Computed values

Q: What does r2SCAN+D3(BJ) give for Sb4S3SeTe2 in R3m?
A: The volume is 27 Å³ per atom.

Task: estimate the mBEEF result for ordered PbTi0.5Hf0.5O3 in P4mm (remark: doubtful: it relaxed to a cell whose proportions differ from the given one's by over 8%).
Answer: volume 14 Å³ per atom

Q: What does r2SCAN+SOC give for Al3Cu2PdZrSc2 in Amm2 (remark: doubtful: it relaxed to a cell whose proportions differ from the given one's by over 8%)?
A: The volume is 17 Å³ per atom.

Q: What does HSE12 give for ordered Cd0.25Zn0.75S in R3m (at 0.5 GPa)?
A: The volume is 21 Å³ per atom.